Simulation summary

compound & space group & functional & remark & ΔH$_{mix}$ relative to MgZn$_{2}$As$_{2}$ (P$\bar{3}$m1) and MgZn$_{2}$Sb$_{2}$ (P$\bar{3}$m1) [meV atom⁻¹] \\
\hline
Mg2Zn4SbAs3 & Cm & r2SCAN meta-GGA & doubtful: it includes the strain energy of another functional's geometry & 19.68 \\
MgZn$_{2}$SbAs & C2/m & r2SCAN meta-GGA & doubtful: it includes the strain energy of another functional's geometry & 27.19 \\
Mg$_{2}$Zn$_{4}$Sb$_{3}$As & Cm & HSE06 hybrid DFT & doubtful: it includes the strain energy of another functional's geometry & 17.52 \\